Calculated properties

## gaseous NiF(acac), name: (acetylacetonato)fluoronickel
G0W0@ωB97X-D3(BJ)//ωB97X-D3(BJ) results
remark: not checked against measurements
electron binding energy of occupied level 37, numbered downward from the highest with degenerate levels taken together: 19.9 eV
electron binding energy of occupied level 38, numbered downward from the highest with degenerate levels taken together: 23.2 eV
electron binding energy of occupied level 39, numbered downward from the highest with degenerate levels taken together: 24.5 eV
electron binding energy of occupied level 40, numbered downward from the highest with degenerate levels taken together: 25.3 eV
electron binding energy of occupied level 41, numbered downward from the highest with degenerate levels taken together: 32.0 eV
electron binding energy of occupied level 42, numbered downward from the highest with degenerate levels taken together: 32.8 eV